Simulation summary

We ran r2SCAN+rVV10 on the band of the bend of OH bonded to Si (mixed with the Si-O stretch of OH bonded to Si; motion of the slab's own bonds; one mode per cell) at the reacting site before the step O-MoCl4* + H2S → O-MoCl3(SH)* + HCl (earlier: MoCl5 binds at O-H and loses Cl as HCl) on OH-terminated α-cristobalite SiO<sub>2</sub>(101) with 4.9 single Si-OH groups per nm² (simulation cell of 1.6 nm²) and found that its contribution of the assigned motion to the band is 61 %.
We ran r2SCAN+rVV10 on the band of the symmetric Si-Cl stretch of Cl bonded to Si (mixed with the motion of the slab's own bonds; Ge-Si stretch of Si bonded to three Cl and Ge; the lower in wavenumber of 2 such; one mode per cell) at the reacting site after the step SiHCl3(g) → SiCl3* + H* (at the two atoms of one dimer (bare Si and bare Ge)) on bare Si(001)-2×1 (simulation cell of 2.4 nm²) (remark: the product may have lower forms; less sure, as it couples to atoms that were held) and found that its contribution of the assigned motion to the band is 23 %.